Calculations on KMgScN2 [P-4m2] (+0.8% uniaxial strain along [001]) with DFT-PBEsol yield a lattice constant a of 3.896 Å, a lattice constant c of 6.254 Å, a density of 2.385 g/cm³, a mean distance to the nearest neighbour of 2.297 Å, a shortest distance from Mg to its first shell of neighbours of 2.119 Å and a longest distance from Mg to its first shell of neighbours of 2.119 Å.

Calculations on Mn₂HgSn [No. 47] with DFT-PBE yield a lattice constant a of 3.118 Å, a lattice constant b of 3.775 Å, a lattice constant c of 6.128 Å, a density of 9.880 g/cm³, a mean distance to the nearest neighbour of 2.879 Å and a shortest distance from Sn to its first shell of neighbours of 2.870 Å.